Simulation summary

C_Ga near the Al2O3/cation-terminated In0.5Ga0.5As(001) interface, d = 2.9 Å into In0.5Ga0.5As, measured from interface 1 (Al2O3 on the upper, cation-terminated (001) face of In0.5Ga0.5As)
functional: DFT-HSE06
remark: one site in one model; shallow levels aren't counted; includes a wider rearrangement of the stack
defect charge q stable over the whole In0.5Ga0.5As bandgap: 1 e

near-interface V_As in a pseudomorphic In0.5Ga0.5As/InP(001) heterostructure, 9.6 angstroms inside the In0.5Ga0.5As from interface 2, at a site with 2 Ga and 2 In bonds
functional: DFT-HSE06
remark: one site in one model; shallow levels aren't counted
defect charge q stable over the whole In0.5Ga0.5As bandgap: 1 e